First-principles data

1. amorphous SiO2 film surface with an areal OH density of 4.1/nm², reaction OH* + toluidine → C7H8N* + H2O (toluidine = p-toluidine), surface cell area 1.45 nm²: r²SCAN+rVV10 (remark: one patch of a glass that a learned potential made; the slab has a lower form) H-O distance at the transition state (a bond that the reaction forms) 1.28 Å, Si-N distance at the transition state (a bond that the reaction forms) 1.84 Å, N-H distance at the transition state (a bond that the reaction breaks) 1.24 Å, Si-O distance at the transition state (a bond that the reaction breaks) 2.08 Å, lower bound on the transition state's imaginary frequency 1114 cm-1, zero-point correction to the transition-state energy (relative to the separated reactants) -0.03 eV